Computed values

[HSE06] rock salt MgS: net magnetic moment μ = 0.00 μB per atom